At the PBEsol on HSE06 geometries level, the mean line of the regular Hf atoms inside the amorphous HfO2 in a stack of La-incorporated HfO₂/SiO₂ on Si(001) (remark: one small model of the interface; the frozen core made Hf's shifts 21% too large in test molecules) shows a site-to-site standard deviation of the initial-state Hf 4f binding energy shift of 0.26 eV.